Calculated properties

ordered Hf0.5Zr0.5O2 in Pc, #7, Ta_{Hf}–F_{O} complex, polar orthorhombic polymorph, (001) planes occupied alternately by hafnium and zirconium, net charge -1, electron spin 1/2, at the oxygen position averaging 2.19 Å from 2 Hf and 2 Zr, symmetry close to C1 | PBEsol on HSE06 geometries (remark: this charge is never the stable one) | net spin on all the F atoms 0.00 electrons | net spin on all the Hf atoms 0.06 electrons | net spin on all the O atoms 0.29 electrons | net spin on all the Ta atoms 0.47 electrons | net spin on all the Zr atoms 0.18 electrons
magnesia in Fm-3m, #225, F_{O}–F_{O} complex, charge +1, spin 1/2, about D2h symmetry | hybrid DFT (HSE06) (remark: this charge is never the stable one) | net spin on all the F atoms 0.19 electrons | net spin on all the Mg atoms 0.53 electrons | net spin on all the O atoms 0.27 electrons